First-principles data

When HfCl4 adsorbed on a full inhibitor layer of (dimethylamino)dimethyl(octyl)silane (bound by SiMe2(nOct)(NMe2) → SiC12H28N* + ½ H2; 1.3 per nm²) on clean (111) surface of copper (1.48 nm² surface unit cell) is calculated with r²SCAN+rVV10, the shortest distance from the molecule's Hf to an inhibitor's H is 3.23 Å, the height of the precursor's Hf above the undisturbed layer's top heavy atom is 1.2 Å and the net Bader charge of the adsorbed molecule is 0.00 e.